| formula | symmetry | case | theory | remark | result |
|---|---|---|---|---|---|
| double perovskite Sr2AlTaO6 | - | point defect Rb(Sr), 1/8 substitution | optB88-vdW | doubtful: it includes the strain energy of another functional's geometry | energy of substitution 4.85 eV |
| D019 WIr3 | P63/mmc | neutral W vacancy, 24-atom cell | r²SCAN | - | average outward movement of the atoms coordinating the defect site -0.001 Å; max. displacement of host atoms 0.038 Å |
| ScCu4Sn | F-43m | point defect Zn(Cu), 1/16 substitution | PBEsol | - | energy of substitution 0.32 eV |
| Ti3GeN2 | P63/mmc | neutral point defect V(Ge), supercell size: 48 atoms | HSE06 | - | density of states N(E) averaged over approximately E_F ± 0.4 eV 0.364 states/eV per atom |
| In18Ga6SbSe23 | P31m | - | r²SCAN+D4 | doubtful | largest local magnetic moment (spin contribution) 0.034 Bohr magnetons |
| SrPd2Ge2 | I4/mmm | Ta substituting for Sr, 1 in 5 | AM05 | - | density of states N(E) averaged over approximately E_F ± 0.4 eV 0.533 states/eV per atom |
| thortveitite-type In2Ge2O7 | - | point defect Bi(Ge), 1/6 substitution | SevenNet-0 (machine-learned potential) | - | energy of substitution 3.60 eV |
| Ag5Cu4 | R3 | point defect Au(Ag) (site 1 of 3), x_Au = 5% | r²SCAN | - | unit-cell edge length a 4.821 Å; c lattice constant 19.93 Å; ⟨d⟩ from the doped site to its 12 NNs 2.776 Å; ΔV/V (per-atom volumes) 0.108 % |
| kapellasite (H6Cu3ZnO6Cl2) | - | neutral point defect V(H), supercell size: 36 atoms | PBEsol+DMFT | - | maximum dynamically screened moment of a d shell in the paramagnetic state 0.896 Bohr magnetons; maximum equal-time d-shell moment 0.954 Bohr magnetons |
| ErSCl | Pmmn | - | BEEF-vdW | - | largest local magnetic moment (spin contribution) 2.720 Bohr magnetons |
| Sr4Al5Ga | Amm2 | - | r²SCAN | - | calculated density 3.070 g/cc; average nearest-neighbour interatomic distance 2.927 Å; unit-cell edge length a 4.454 Å; lattice parameter b 4.878 Å; c lattice constant 27.64 Å; average nearest-neighbor distance around Ga (CN = 2) 2.536 Å |
| WReSSe3 | Pmn21 | - | r²SCAN+rVV10+SOC | - | ΔH_f -0.43 eV atom⁻¹ |